DFT results

## a single Sb adatom on Cu(110)
RPBE results
remark: the same calculation in r2SCAN+rVV10 missed its lab check on barriers
lowest hopping diffusion barrier: 0.317 eV
adatom migration barrier for hopping in the second most favourable direction: 1.298 eV
Ea for exchange with a surface atom: 0.469 eV

## single Na adatom on Si(100)-(2×1), with one OH and one H on each dimer, and every OH on the same side of the row
DFT (PBEsol) results
remark: the same calculation in r2SCAN+rVV10 missed its lab check on barriers; a lower route may have been missed
lowest hopping diffusion barrier: 0.405 eV
adatom migration barrier for hopping in the second most favourable direction: 0.813 eV

## isolated Co adatom on Al(111) under 3% biaxial compressive strain
r2SCAN+rVV10 results
remark: not checked against measurements; the adatom is metastable, as it's lower once it enters or rearranges the surface; functionals disagree on its spin
lowest hopping diffusion barrier: 0.124 eV